DFT results

With r²SCAN, we obtain for colusite Cu$_{13}$Ge$_{3}$WS$_{16}$ an electric field gradient V$_{zz}$ at Ge of 0.23 ×10²¹ V/m², an asymmetry parameter of the electric field gradient at Ge of 0.00, a magnitude of C$_{Q}$(Ge) of 1.11 MHz, a Ge NQR frequency ν$_{NQR}$ (highest line) of 0.185 MHz and an electric field gradient V$_{zz}$ at W of 0.00 ×10²¹ V/m².
With r²SCAN+rVV10 shifted to the HSE06 gap, we obtain for VSeI (I-4m2, tetragonal) a calculated energy difference ΔE (absorption onset minus band gap) of 0.00 eV, a photon energy at which the direct absorption coefficient reaches 10 μm⁻¹ of 1.73 eV, a direct-transition absorption coefficient α(589 nm) of 12 per μm and an ideal solar cell efficiency η (thickness L = 0.5 μm, direct absorption) of 32.0 %.
With r²SCAN+rVV10, we obtain for Lu$_{2}$SiAt$_{2}$ (R-3m, rhombohedral) a calculated band gap of 0.19 eV.
With r²SCAN+U+rVV10, we obtain for FeRu$_{2}$(CO)$_{6}$Cl$_{6}$·3H$_{2}$O (P-1, triclinic) an iron site moment of 3.43 μB.